Heusler MnFe2Si (331) surface by r2SCAN => work function φ 4.23 eV
Tm3S4 (021) surface (Cmmm, no. 65) by r²SCAN+rVV10 => work function φ 3.18 eV
La7Pt3 (P63mc), (10-10) surface by r2SCAN => work function φ 2.56 eV
antiperovskite InSc3N (111) surface by r2SCAN => work function φ 4.23 eV
Zn2Mg3Ba (20-21) surface (P6/mmm, no. 191) by r2SCAN => work function φ 3.02 eV
Sr2AuTe (R-3m), (10-17) surface by r²SCAN+rVV10 => work function φ 2.84 eV
CaCo2Si2 (I4/mmm), (001) surface, no spin by PBEsol => work function φ 2.04 eV
In2CsSbAs (001) surface (Pnma, no. 62) by r²SCAN+rVV10 => work function φ 3.72 eV
Bi3Sm (100) surface (Pm-3m, no. 221) by r²SCAN+rVV10 => work function φ 4.31 eV
NbBa2O4 (001) surface (I4/mmm, no. 139) by r2SCAN => work function φ 2.26 eV
La6TiRu2N9 (Immm), (031) surface by r2SCAN => work function φ 2.06 eV
Ti6Ge2N9 (0001) surface (P-3m1, no. 164) by r2SCAN => work function φ 5.32 eV
Al4ZnNi (001) surface (P4/nbm, no. 125), no spin by r2SCAN => work function φ 4.32 eV
CuMoTi2 (103) surface (P4/mmm, no. 123) by r2SCAN => work function φ 4.10 eV
La3BiTe2 (P-3m1), (01-14) surface by r²SCAN+rVV10 => work function φ 3.08 eV
Re2TaTi (12-38) surface (R-3m, no. 166) by PBEsol => work function φ 4.17 eV
AlGa2OsTcGe (100) surface (C2, no. 5) by r2SCAN => work function φ 4.60 eV
Nb2ZrC3 (010) surface (Immm, no. 71) by r2SCAN => work function φ 3.41 eV
WTiO4 (010) surface (Cmmm, no. 65) by r²SCAN+rVV10 => work function φ 5.21 eV
MoB (Pnma), (001) surface by r2SCAN => work function φ 4.05 eV
BeLaSi (10-11) surface (P6_3/mmc, no. 194) by r2SCAN => work function φ 2.95 eV
Zr3Li2NaSe4S2 (131) surface (Fddd, no. 70) by r2SCAN => work function φ 3.37 eV
IrRh3Sc4 (101) surface (I4/mmm, no. 139) by r2SCAN => work function φ 3.59 eV
In2AsSe (110) surface (P4/mmm, no. 123) by r2SCAN => work function φ 4.24 eV
MoB4 (10-10) surface (P6_3/mmc, no. 194) by r2SCAN => work function φ 5.28 eV
CoGe2 (111) surface (Cmce, no. 64), no spin by r2SCAN => work function φ 4.63 eV
MoTa (010) surface (Cmmm, no. 65) by r2SCAN => work function φ 4.67 eV
Ir8Fe (211) surface (I4/mmm, no. 139) by r2SCAN => work function φ 4.98 eV
NbHfBa2O6 (111) surface (Fm-3m, no. 225) by PBEsol => work function φ 3.33 eV
NbTi2 (30-31) surface (P6/mmm, no. 191) by r2SCAN => work function φ 3.39 eV
Al2ScC2 (01-13) surface (P-3m1, no. 164) by r²SCAN+D4 => work function φ 3.36 eV
Ni2SrSi (10-14) surface (R-3m, no. 166), no spin by r2SCAN => work function φ 3.38 eV